* rearranged form of bare monoclinic HfO2(001), then modified (O replaced by 2 F: 11.4 per nm²), recoil ejection of HfF from the surface, kick along the outward normal to the group HfF as a whole with ligands that it shared with its neighbours, which has 2 Hf-O, 4 Hf-F and 1 F-Hf bonds to the surface and whose Hf lies 1.22 Å below the highest atom, 1.06 nm² cell at 0 K, one trajectory after a recoil of 20.23 eV, the departing fragment being the kicked atoms with any ligands that hung on them, less any that have broken away: r2SCAN molecular dynamics (remark: may be off, as the trajectory didn't conserve energy well) kinetic energy of the departing fragment along the normal (at 13.36 fs) 17.47 eV, kinetic energy of the departing fragment along the normal (at 24.59 fs) 14.30 eV, kinetic energy of the departing fragment along the normal (at 39.11 fs) 10.90 eV, kinetic energy of the departing fragment along the normal (at 55.69 fs) 7.51 eV, kinetic energy of the departing fragment along the normal (at 76.81 fs) 4.70 eV, kinetic energy of the departing fragment along the normal (at 101.27 fs) 3.44 eV
* SiO2 α-cristobalite (101) with 4.9 Q3 silanols per nm², subsequently modified by adding 2.5 HCl per nm², recoil ejection of H3O from the surface, kick along the outward normal to the group H3O as a whole, which has no covalent bonds to the surface and whose O lies 0.99 Å below the highest atom, 1.63 nm² cell at 0 K, one trajectory after a recoil of 1.678 eV, the departing fragment being the kicked atoms with any ligands that hung on them, less any that have broken away: r2SCAN molecular dynamics (remark: may be off, as the trajectory didn't conserve energy well) kinetic energy of the departing fragment along the normal (at 13.3 fs) 1.50 eV, kinetic energy of the departing fragment along the normal (at 26.8 fs) 1.27 eV, kinetic energy of the departing fragment along the normal (at 40.48 fs) 1.03 eV, kinetic energy of the departing fragment along the normal (at 57.08 fs) 0.86 eV, kinetic energy of the departing fragment along the normal (at 76.22 fs) 0.66 eV, kinetic energy of the departing fragment along the normal (at 96.54 fs) 0.47 eV
* hydroxylated monoclinic ZrO2(-111) with 4.5 bridging OH per nm², recoil ejection of Zr from the surface, kick along the outward normal to the Zr atom, which has 6 Zr-O bonds to the surface and lies 2.05 Å below the highest atom, 1.33 nm² cell at 0 K, one trajectory after a recoil of 23.0 eV, the departing fragment being the kicked atoms with any ligands that hung on them, less any that have broken away: r2SCAN molecular dynamics (remark: may be off, as the trajectory didn't conserve energy well) kinetic energy of the departing fragment along the normal (at 90.88 fs) 0.72 eV, kinetic energy of the departing fragment along the normal (at 131.77 fs) 0.99 eV, kinetic energy of the departing fragment along the normal (at 166.27 fs) 2.26 eV, kinetic energy of the departing fragment along the normal (at 192.8 fs) 1.64 eV